Formula, Method, Perpendicular height of zirconium measured from the outermost atoms of the clean surface [Å], off-center displacement of Zr [Å], Shortest d(Zr–Si) [Å], Shortest d(Zr–Mo) [Å], q_Bader(Zr) [e], Maximum host-atom displacement Δr_max [Å]
Zr_Mo defect 5.0 Å beneath the Si-terminated surface of tetragonal MoSi2(112), rev-vdW-DF2, -5.00, 0.04, 2.64, 3.22, 1.11, 0.12